## Pca2_1 HfO2 (111) slab in vacuum (5 cation layers), polarization along c, H2O adsorbed on both sides, 1 per side per 45 Å² surface cell
one-shot HSE06 on r2SCAN+rVV10 orbitals and geometries results
remark: not checked against measurements; sensitive to the arrangement of H; the k-mesh can miss a band edge
ionisation energy (polarization's positive face): 5.98 eV
ionisation energy (polarization's negative face): 8.04 eV
electron affinity (polarization's positive face): 1.38 eV
electron affinity (polarization's negative face): 3.43 eV
theoretical band gap (counting any surface states): 4.60 eV

## clean (100) surface of ZrN, etch step CCl4(g) → CCl3 (on 2 Zr) + Cl (on 1 Zr), where the CCl3 is held only through its Cl, with no bond from its C to the surface (CCl4 breaking its C-Cl bond), surface unit cell of 1.36 nm²
rev-vdW-DF2//r2SCAN+rVV10 results
remark: not checked against measurements; a far lower form of the product probably exists; its electronic state is in doubt
reaction energy (from the separated reactants to the product): -3.84 eV

## gaseous ReI2, name: rhenium diiodide
ωB97X-D3(BJ) results
zero-point energy: 0.030 eV

## cubic diamond (carbon), O interstitial (O(i)), charge q = 0, n_def = 1×10²⁰ cm⁻³
r2SCAN + T-matrix and Boltzmann transport results
remark: this method missed its lab check; rough, as an atom is too loosely held to be harmonic
reduction of the lattice thermal conductivity at 300 K: 60 %
added thermal resistivity at 300 K: 0.64 m K/kW